First-principles data

Crystal & Space group & System & Functional & Result \\
\hline
InAu₂Bi & Pmmn & Cd_{In}, 1-in-8 replacement & SevenNet-l3i5 (machine-learned potential) & substitution energy E_sub 0.20 eV \\
Bi2Te2Se & P21/m & (001) surface, 11.9 Å film & SG4 & ionization potential (IP) 4.08 eV \\